Calculated properties

Crystal & Case & Theory & Remark & Result \\
\hline
amorphous SiO_x network with stoichiometry x = 1.75 (represented by Si$_{40}$O$_{70}$) & one triplet O2 molecule, at one cell's bottleneck, in a ring of 7 Si and 6 O atoms, centred 2.16 Å from the nearest atom of the undisturbed glass, closest contact O to O 2.48 Å & r²SCAN+rVV10 & not checked against measurements; the glass is a bond-switching model; the search can miss sites where the gas takes an electron or reacts & activation energy for permeation, from the gas phase to the top of the easiest path through the glass 0.79 eV; diffusion activation energy E$_D$ (maximum along the most favourable pathway through the glass, measured from the most stable site) 1.14 eV; ZPE-corrected minus uncorrected permeation barrier 0.05 eV \\
Hf$_2$Si$_2$O$_5$N$_2$ with an amorphous structure & one H2 molecule & PBE0-D3(BJ) on r²SCAN+rVV10 geometries & not checked against measurements; a learned potential made the glass; in some cells what the saddle joins is unconfirmed, or the barrier is only a lower bound for its path & median activation energy of permeability for 5 model cells (peak of the lowest-barrier path across the glass, gas-phase reference) 0.97 eV; energy barrier for diffusion along the easiest path through the glass (highest point minus lowest-energy site, median of 5 supercells) 1.12 eV \\
GeSe$_2$ with an amorphous structure & one He atom, at one cell's bottleneck, in a ring of 10 Ge and 10 Se atoms, centred 2.5 Å from the nearest atom of the undisturbed glass, closest contact He to Se 2.70 Å & rev-vdW-DF2 on r²SCAN+rVV10 geometries & not checked against measurements; a learned potential made the glass & activation energy for permeation, from the gas phase to the top of the easiest path through the glass 0.18 eV; diffusion activation energy E$_D$ (maximum along the most favourable pathway through the glass, measured from the most stable site) 0.21 eV \\
Y$_2$O$_3$ with an amorphous structure & one N2 molecule, at one cell's bottleneck, in a ring of 4 Y and 4 O atoms, centred 1.6 Å from the nearest atom of the undisturbed glass, closest contact N to O 2.19 Å & rev-vdW-DF2 on r²SCAN+rVV10 geometries & not checked against measurements; a learned potential made the glass; bonds of the glass change; the gas is partly an ion, which semilocal DFT favours; a lower path may be missing & activation energy for permeation, from the gas phase to the top of the easiest path through the glass 3.30 eV; diffusion activation energy E$_D$ (maximum along the most favourable pathway through the glass, measured from the most stable site) 2.23 eV \\
GeS$_2$ with an amorphous structure & one H2O molecule, at one cell's bottleneck, centred 2.97 Å from the nearest atom of the undisturbed glass, closest contact H to S 2.76 Å & rev-vdW-DF2 on r²SCAN+rVV10 geometries & not checked against measurements; a learned potential made the glass; what the saddle joins is unconfirmed; the top is approximate, as no saddle converged & activation energy for permeation, from the gas phase to the top of the easiest path through the glass -0.08 eV; diffusion activation energy E$_D$ (maximum along the most favourable pathway through the glass, measured from the most stable site) 0.41 eV \\
amorphous hydrogenated silicon-rich nitride (SiN:H) with 13 atomic percent hydrogen (simulation cell Si$_{52}$N$_{56}$H$_{16}$) & one NH3 molecule & PBE0-D3(BJ) on r²SCAN+rVV10 geometries & not checked against measurements; the glass is a bond-switching model; for the intact gas, which may also react with the glass; in some cells the gas only turns or shifts at the saddle, or a lower path may be missing, or the gas reacts beyond the saddle, or one of the path's saddles is unconfirmed, so the barrier may be too low & median activation energy of permeability for 5 model cells (peak of the lowest-barrier path across the glass, gas-phase reference) 2.91 eV; energy barrier for diffusion along the easiest path through the glass (highest point minus lowest-energy site, median of 5 supercells) 3.55 eV \\
GeSe with an amorphous structure & one H2O molecule, at one cell's bottleneck, centred 2.07 Å from the nearest atom of the undisturbed glass, closest contact H to Se 2.00 Å & r²SCAN on r²SCAN+rVV10 geometries & not checked against measurements; a learned potential made the glass; bonds of the glass change; what the saddle joins is unconfirmed; the barrier is only a lower bound for its path; a lower path may be missing & activation energy for permeation, from the gas phase to the top of the easiest path through the glass 1.15 eV; diffusion activation energy E$_D$ (maximum along the most favourable pathway through the glass, measured from the most stable site) 1.43 eV \\
TiSi$_2$O$_6$ with an amorphous structure & one CH4 molecule & r²SCAN+rVV10 & not checked against measurements; a learned potential made the glass; in some cells a lower path may be missing & median activation energy of permeability for 5 model cells (peak of the lowest-barrier path across the glass, gas-phase reference) 1.80 eV; activation energy for permeation with ZPE correction (peak of the most favourable route through the glass, measured from the free gas, median across 5 cells) 1.94 eV \\